DFT results

SbScTe$_{3}$(103) surface (Pnma) by r2SCAN+rVV10 → surface formation energy 0.3 J m⁻²
Ti9C2N4 (P-3c1), (11-22) surface by r2SCAN → surface formation energy 2.5 J m⁻²
Sr2Ga2O5 (Pbca), (101) surface by r2SCAN+rVV10 → surface formation energy 1.3 J m⁻²
AsCo$_{24}$Ir$_{7}$Sc$_{16}$(100) surface (C2/m) by r2SCAN → surface formation energy 2.0 J m⁻²
pseudowollastonite-type GeO$_{3}$Sr(110) surface (C2/c) by r2SCAN → surface formation energy 0.8 J m⁻²
hexagonal Er3CuGa2Al3 (20-21) (P-62m) by r2SCAN → surface formation energy 1.5 J m⁻²
zinc-blende SeZn(110) surface (F$\bar{4}$3m) by r2SCAN → surface formation energy 0.4 J m⁻²; vs experimental value: surface energy 0.6 J/m² ((110) face, fracture energy, fracture experiments)
wurtz-kesterite Ag$_{2}$S$_{4}$SiZn(032) surface by r2SCAN (remark: perhaps lowered by a distortion) → surface formation energy 0.4 J m⁻²
Ca2Au5Zn5 (Pmmm), (111) surface by r2SCAN → surface formation energy 1.0 J m⁻²
CaNbO$_{6}$SrTi(311) surface (F$\bar{4}$3m) by r2SCAN+rVV10 → surface formation energy 1.6 J m⁻²
Ca$_{3}$Ga$_{3}$Si$_{2}$(021) surface (Cmcm) by r2SCAN → surface formation energy 0.7 J m⁻²
Cd$_{4}$Ga$_{5}$KS$_{12}$(110) surface (P1) by r2SCAN+rVV10 → surface formation energy 0.6 J m⁻²